Simulation summary

Calculations on monolayer TiS3 on Sb(0001) with r2SCAN+rVV10 with HSE06 band edges (remark: this method failed a lab check: a barrier's change between two contacts, against spectra) yield a barrier height ΦBn of 0.264 eV and a barrier height ΦBp of 0.851 eV.

Calculations on a HfSi(110)/Ca2Sn(001) Schottky contact with r2SCAN+rVV10 with HSE06 band edges (remark: this method failed a lab check: a barrier's change between two metals on one substrate) yield a barrier height ΦBn of 0.35 eV and a barrier height ΦBp of 0.03 eV.

With DFT (r2SCAN), we obtain for oxygen on an interstitial interface site of an Er3Si5(11-21) film on Si(001) (incorporated dose: 1.69x10^14 at/cm2) (remark: an idealized interface; this method failed its lab check) an electron injection barrier at the contact of 0.31 eV and a ΦBp of 0.47 eV.

Calculations on TiPt3 on Ge(111) with r2SCAN with HSE06 band edges (remark: this method failed its lab check) yield a barrier height ΦBn of 0.75 eV and a barrier height ΦBp of -0.10 eV.